Calculated properties

formula & symmetry & case & theory & remark & result \\
\hline
rhombohedral CaS$_{2}$C$_{2}$O$_{6}$F$_{6}$ & R-3 & -2.4% biaxial strain in the (0001) plane & PET-OMat-S+D3(BJ) (machine-learned potential) & - & mean atomic volume 14.8 Å³ per atom \\
orthorhombic LiGeNO & Pmmn & - & DFT-PBEsol & - & lowest ω$_{opt}$(Γ) (< 0 if imaginary) 182.2 cm^-1 \\
monoclinic MnHgH$_{6}$ & C2/m & - & r2SCAN+rVV10 & - & mean radius of the first coordination shell around the hydrogen site 1.665 Å \\
cubic Zn$_{3}$CoLa & Pm-3m & at 15 GPa & DFT-PBEsol & doubtful & maximum local spin moment 0.001 Bohr magnetons \\
Fe2Ni12GaSn & I4/mmm & - & DFT-PBEsol & - & formation energy -0.16 eV/atom \\
rhombohedral V$_{2}$Ti$_{2}$HfN$_{5}$ & R3m & - & SevenNet-l3i5 (machine-learned potential) & - & formation energy -1.45 eV/atom \\
monoclinic ZrAg$_{2}$Ba$_{2}$Se$_{4}$S & Cm & - & LAK & doubtful: it includes the strain energy of another functional's geometry & formation energy -1.46 eV/atom \\
Cd4GeSiO8 & P2/m & +2.4% biaxial strain in the (010) plane & DFT (LDA) & - & average electron effective mass 0.15 mₑ \\
MgCdScN & P21/m & Pm order with 56% unlike pairs & DFT (LDA) & doubtful: it includes the strain energy of another functional's geometry & total energy with respect to the P2/m-ordered phase 3.326 meV per atom \\
trigonal ZrMgN$_{2}$ & P3m1 & - & hybrid DFT (HSE06) & - & second-order elastic constant C$_{13}$ 74.78 GPa; second-order elastic constant C$_{33}$ 361.4 GPa; second-order elastic constant C$_{44}$ 36.07 GPa; ν$_{VRH}$ 0.318; longitudinal sound speed in the polycrystalline material 7.702 km/s; polycrystalline transverse sound velocity 3.982 km/s \\
monoclinic Tl$_{4}$SrBaO$_{4}$ & P2/m & - & N12 & - & hole effective mass (harmonic mean over directions) 0.627 mₑ \\
monoclinic In$_{5}$Te$_{6}$ & C2/m & - & hybrid DFT (HSE06) & - & DOS within ~0.4 eV of E$_{F}$ 0.265 states/eV per atom \\
Zr3S4Te2 & P3m1 & at 1.5 GPa & rev-vdW-DF2 & - & DOS within ~0.2 eV of E$_{F}$ 0.276 states/eV per atom \\
rhombohedral Sn$_{3}$Au$_{2}$Pd$_{3}$ & R-3m & - & hybrid DFT (HSE06) & - & K$_{0}$ 109 GPa \\
monoclinic NbTaIn$_{2}$O$_{8}$ & P2 & - & DFT-PBEsol & - & median optical transition energy E$_{med}$ 6.878 eV \\
rhombohedral PuO & R-3m & +0.8% uniaxial strain along [1-100] & hybrid DFT (HSE06) & doubtful: the cells may be in different spin or electronic states, so their differences needn't come from the stated change & calculated band gap E$_{g}$ 0.00 eV \\
tetragonal BiTi$_{2}$Zr$_{2}$Sb & I4mm & - & SevenNet-0 (machine-learned potential) & - & mean atomic volume 21.3 Å³ per atom \\
hexagonal Co$_{6}$FeGe & P-6m2 & - & DFT (LDA) & - & orbital magnetic moment μ$_{L}$ of the most magnetic species 0.048 Bohr magnetons; ν$_{VRH}$ 0.322; longitudinal sound speed in the polycrystalline material 6.088 km/s; polycrystalline transverse sound velocity 3.120 km/s; θ$_{D}$ from the mean sound velocity 478.4 K \\
SnS2 & R-3m & at 2 GPa & SevenNet-l3i5+D3(BJ) (machine-learned potential) & - & mean atomic volume 21.6 Å³ per atom \\
trigonal PtCo$_{6}$Ge$_{4}$ & P3m1 & -1.5% biaxial strain in the (0001) plane & DFT (r2SCAN) & doubtful & mean atomic volume 13.0 Å³ per atom \\
monoclinic InLaRb$_{2}$O$_{4}$ & P2/m & - & DFT (r2SCAN) & - & hole effective mass (harmonic mean over directions) 1.499 mₑ; G$_{Hill}$ 39.03 GPa; E$_{Hill}$ 101.1 GPa; ν$_{VRH}$ 0.295; longitudinal sound speed in the polycrystalline material 4.830 km/s \\
triclinic C$_{7}$H$_{7}$NO$_{3}$S & P-1 & at 6 GPa & r2SCAN+D3(BJ) & without LO-TO splitting & highest optical phonon frequency at Γ 3293 cm^-1 \\
tetragonal CoFe$_{7}$ & I4/mmm & - & hybrid DFT (HSE06) & - & calculated band gap E$_{g}$ 0.00 eV \\
orthorhombic AlMnSi & Pnma & - & r2SCAN+rVV10 & - & formation energy -0.30 eV/atom \\
RhTeBr & R3m & - & PBEsol+DMFT & - & maximum PM-phase persistent d-shell moment 0.018 Bohr magnetons; largest instantaneous d-shell magnetic moment 1.168 Bohr magnetons \\
rhombohedral MoLiK$_{2}$O$_{3}$F$_{3}$ & R3 & - & PET-OMat-S (machine-learned potential) & - & K$_{0}$ 35 GPa \\
orthorhombic Ga$_{4}$Ni$_{2}$HfLu & Amm2 & - & hybrid DFT (HSE06) & - & calculated band gap E$_{g}$ 0.00 eV \\
rhombohedral Ru$_{4}$Si$_{3}$Ge & R3 & - & TASK & doubtful: the gap is so narrow that the bands may be inverted & hole effective mass (harmonic mean over directions) 1.122 mₑ \\
cubic Co$_{6}$Hf$_{2}$B & Fm-3m & - & SCAN & doubtful: it includes the strain energy of another functional's geometry & formation energy -0.36 eV/atom \\
tetragonal Pr$_{2}$S$_{2}$Te & I4/mmm & - & DFT-PBEsol & - & unit-cell parameter a 4.416 Å; unit-cell parameter c 13.67 Å; ρ$_{calc}$ 5.899 g/cm³; nearest-neighbor distance averaged over all atoms 2.883 Å \\
trigonal Ga$_{6}$P$_{2}$AsSb$_{3}$ & P3m1 & on the lattice of Al6P2AsSb3 & r2SCAN0 & doubtful & calculated direct gap E$_{g}$,dir 0.588 eV \\
hexagonal PtPdGe & P6$_{3}$mc & - & AM05 & - & mean atomic volume 15.6 Å³ per atom \\